1. Zr2GaB (R-3m), -0.5% biaxial strain in the (11-20) plane: r2SCAN+SOC density of electronic states g(E) within roughly 0.2 eV on either side of the Fermi level 0.422 states/eV per atom, mean Fermi speed 5.128 10⁵ m/s, strain-induced change in total energy 0.627 meV atom⁻¹, avg. in-plane stress (+ = tension) -1.104 GPa
2. TiTa₂CrN₄ (R3m): PET-OMat-S (machine-learned potential) Voigt–Reuss–Hill shear modulus 95.94 GPa, Hill-averaged Young's modulus 254.2 GPa, C11 353.8 GPa, C12 130.0 GPa, C13 221.1 GPa, C33 344.0 GPa
3. PdCuIn2 (P-6m2): PBEsol minimum optical phonon frequency ω_min at the Γ point (imaginary modes negative) 72.92 cm⁻¹
4. NaCuCdS₂ (P3m1), at 3 GPa: PBEsol calculated minimum direct band gap 0.255 eV
5. Sr10N4SeS3 (P1): HSE03 volume 25 Å³ per atom
6. Ni₃AlZn₂Ga (C2/m), -0.8% biaxial strain in the (010) plane: PBEsol calculated E_gap 0.0 eV
7. NaCu3ZrSe2S2 (Cmm2): r2SCAN+SOC volume 22 Å³ per atom
8. Y₃Cu₂Pd₂Ga₄ (Cm): r²SCAN lattice parameter a 15.72 Å, unit cell dimension b 4.146 Å, unit cell dimension c 6.878 Å, density 7.259 g/cm3, mean distance to the closest neighbouring atom 2.658 Å, lattice parameter β (conventional cell) 115.3 °
9. Ti₄ZnRh (P4/nmm): PBEsol volume 15 Å³ per atom
10. ordered Hf₁.₅Ti₂.₅Zn (Amm2): vdW-DF-cx density of electronic states g(E) within roughly 0.2 eV on either side of the Fermi level 1.158 states/eV per atom
11. CoPd₃Sn₄ (P-3m1): MVS density of electronic states g(E) within roughly 0.2 eV on either side of the Fermi level 0.500 states/eV per atom
12. RuTi₂O₆ (P312): PBEsol+DMFT largest persistent d-electron local moment in the paramagnet 1.570 μB, instantaneous d-shell moment (maximum over sites) 2.008 μB
13. tetragonal beta-bismuth(III) oxide, +1% biaxial strain in the (001) plane, other dimensions held: PBEsol (remark: doubtful) reciprocal of the direction-averaged inverse hole effective mass 2.158 m_0
14. MnPtAu₂ (P4/mmm): PBEsol (remark: not the ground state) volume 16 Å³ per atom
15. Ag₇Sn (Fmmm): PBEsol volume 17 Å³ per atom
16. Ti2CoSi2 (P4/mbm): PBEsol bulk modulus B_0 180 GPa
17. LaCuO₃ (R-3c), +2% uniaxial strain along [11-20]: PBEsol+DMFT largest persistent d-electron local moment in the paramagnet 0.109 μB, instantaneous d-shell moment (maximum over sites) 0.939 μB, quasiparticle mass enhancement 1/Z 1.318
18. Y₃IrAl₃SnGe (P-6), +0.75% uniaxial strain along [11-20]: r²SCAN density of electronic states g(E) within roughly 0.2 eV on either side of the Fermi level 0.250 states/eV per atom, strain-induced change in total energy 0.429 meV atom⁻¹, uniaxial tensile stress (negative in compression) 0.913 GPa
19. UIrGa5 (P4/mmm): HSE06 calculated E_gap 0.0 eV
20. Sn₃Ge₇Si₂ (Cm): optB88-vdW formation energy 0.1 eV/atom
21. YIn₂AlN₄ (P4/mmm): AK13 CBM effective mass 0.11 m_0
22. Sr₃Al₃Si₂SbO₁₄ (P321): CHGNet 0.3.0+D3(BJ) (machine-learned potential) minimum optical phonon frequency ω_min at the Γ point (imaginary modes negative) 71.34 cm⁻¹
23. Hf₃Zr₃RhSb₂ (P-62m): PET-MAD-S 1.6 (machine-learned potential) bulk modulus B_0 114 GPa
24. tetragonal calcium titanate (I4/mcm), +0.8% uniaxial strain along [100]: r²SCAN strain-induced change in total energy 0.489 meV atom⁻¹, uniaxial tensile stress (negative in compression) 2.010 GPa